Simulation summary

formula & space group & case & theory & ⟨d$_{NN}$⟩ [angstrom] & avg. NN distance at the Hf site (6 neighbors) [angstrom] \\
\hline
PtHfS$_4$ & No. 12 & on the lattice of TiPtS4 & PBE+D3(BJ) & 2.424 & 2.502 \\